First-principles data

Calculations on VMoTaO6 (space group P-42_1m) with PBEsol yield an energy of formation of -2.45 eV per atom. Calculations on a Pb-for-Al substitution (PbAl) (site 1 of 2) in D022 TiAl3 (substituted fraction x = 1/27) with r²SCAN yield a lattice constant a of 3.845 Å, a lattice constant c of 8.631 Å, a mean distance from the doped site to its 12 nearest neighbours of 2.901 Å and a change in volume per atom of 1.960 %. With r²SCAN, we obtain for the (11-20) surface of Ba3As (space group R-3m) (6.9 Å film) a surface energy of 0.43 J/m². Calculations on a sheet of InNbO3 (space group R-3) (2 layers) with r2SCAN+rVV10 yield a cleavage energy of 0.30 J/m². Calculations on a neutral Ga vacancy (4-fold site) in La2CuZn4Ga3 (space group P-4m2) (30-atom cell) with HSE06 yield a density of states within about 0.4 eV of the Fermi level of 0.414 states/eV per atom. Calculations on La6As2SeS3 (space group C2/m) with v2-sregTM yield a density of states within about 0.4 eV of the Fermi level of 0.463 states/eV per atom. With WC, we obtain for Ag substituting for Zn (4-fold site) in SrAu2Zn2 (space group Cmme) (1 in 12) (remark: doubtful: it includes the strain energy of another functional's geometry) a substitution energy of 0.29 eV. Calculations on the (11-20) face of TiVMo2N4 (space group P3m1) (7.0 Å thick layer) with r²SCAN yield a density of states within about 0.2 eV of the Fermi level of 0.467 states/eV per atom. Calculations on the (010) face of Ni2AlP (space group P2_1/c) (13.6 Å thick layer) with PBEsol yield a work function of 4.74 eV. With HSE06, we obtain for a Li-for-Cd substitution (LiCd) in Rb2SrCdAs2 (space group P-4m2) (substituted fraction x = 1/4) (remark: doubtful: it includes the strain energy of another functional's geometry) a substitution energy of 0.75 eV. With r2SCANh, we obtain for FrLi2P (space group Pmmn) a calculated band gap of 1.50 eV. Calculations on a 2D sheet of InGaSTe with PBEsol (remark: doubtful) yield an ionization potential of 5.98 eV. Calculations on In4Bi3SbS8 (space group R-3m) with PBEsol yield a density of states within about 0.4 eV of the Fermi level of 0.161 states/eV per atom. Calculations on CdGeAsP (space group I212121) with r²SCAN yield a median energy of the optical transitions of 3.629 eV and an energy of mixing from CdGeP2 and CdGeAs2 in the I-42d structure of 6.015 meV/atom. With MACE-MPA-0 (machine-learned potential), we obtain for YRhNiB2C (space group I-4m2) an energy of formation of -0.61 eV per atom. Calculations on ScPd4Au3 (space group I4/mmm) with PBEsol yield a density of states within about 0.2 eV of the Fermi level of 0.278 states/eV per atom, a shear modulus (Hill average) of 56.06 GPa, a Young's modulus (Hill average) of 152.0 GPa, an elastic constant C11 of 232.2 GPa, an elastic constant C12 of 128.3 GPa and an elastic constant C13 of 161.6 GPa. With PET-OMAD-S (machine-learned potential), we obtain for a neutral Cu antisite on the Al site (CuAl) (next to 4 Al, 6 Cu and 2 Zr) in ZrCu7Al5 (space group C2) (26-atom supercell, elemental reference states) a defect formation energy of 0.68 eV. Calculations on the (11-20) surface of Ru2NiCu5 (space group P3m1) (3.9 Å film) with r²SCAN (remark: doubtful) yield a surface energy of 2.09 J/m². Calculations on a Mg-for-Ni substitution (MgNi) in CaF2-type NiSi2 (substituted fraction x = 1/16) with PBEsol (remark: doubtful) yield a density of states within about 0.4 eV of the Fermi level of 0.325 states/eV per atom. Calculations on Zr2Cu2Si2AsP (space group P4mm) with optB88-vdW yield a density of states within about 0.4 eV of the Fermi level of 0.196 states/eV per atom. With PET-OMat-S (machine-learned potential), we obtain for the (100) surface of Ti2TaNi2Al5 (space group P4/mbm) (4.3 Å film) a surface energy of 1.69 J/m². With HSE06, we obtain for the (010) face of Pb3S2Se (space group P2_1/m) (9.0 Å thick layer) (remark: doubtful: the cells may differ in a second way, such as a distortion that only some of them made, so their differences needn't come from the stated change) a calculated band gap of 1.42 eV. Calculations on In substituting for Sn in LaIrSn (space group P31m) (1 in 9) with r²SCAN yield a density of states within about 0.4 eV of the Fermi level of 0.566 states/eV per atom. Calculations on CsRb7As2I2 (space group Pm) with PBEsol yield a volume of 51.1 Å³ per atom. Calculations on CaMnCl4 (space group P2/m) with rVV10 yield an energy of formation of -1.91 eV per atom. Calculations on Y2Sc5N7 (space group C2/m) with r²SCAN (remark: doubtful) yield a mean electron mass of 0.23 electron masses. Calculations on the (100) surface of TiAl5 (space group Cmmm) (7.9 Å film) with EAM (force field) yield a surface energy of 0.85 J/m². With PBEsol, we obtain for Lu6In2S7O5 (space group P1) a mean electron mass of 0.48 electron masses. With r²SCAN, we obtain for a neutral Zn vacancy (VZn) in Sc2ZrZn (space group P4/mmm) (supercell of 32 atoms) a mean outward shift of the defect site's first shell of neighbours of 0.003 Å and a largest shift of a host atom of 0.072 Å. With rMS-RPBEl, we obtain for a neutral As antisite on the Ga site (AsGa) (site 2 of 7) in Ga7P2As4Sb (space group Cm) (42-atom supercell, elemental reference states) (remark: doubtful: it includes the strain energy of another functional's geometry) a defect formation energy of 2.07 eV. Calculations on a neutral Co antisite on the B site (CoB) in MnCo3B2 (space group Fmm2) (supercell of 36 atoms) with PBEsol yield a density of states within about 0.4 eV of the Fermi level of 0.962 states/eV per atom, a spin polarisation near the Fermi level of -13.52 %, a net spin moment of the cell of 28.2 μB and a largest spin moment on one atom of 1.965 μB. Calculations on the (100) surface of Al2PAs (space group Pca21) (13.6 Å film) with SCAN yield an ionization potential of 5.71 eV.